{"formula": "a-InGaZnO4", "case": "O atom (bonded to 2 Ga and 1 Zn at 1.82 to 2.10 Å), pristine structure from quench run 2", "xc": "r2SCAN", "remark": "such values missed their lab check; a learned potential made the glass", "C_Q(¹⁷O) [MHz]": 4.74, "EFG tensor asymmetry": 0.62}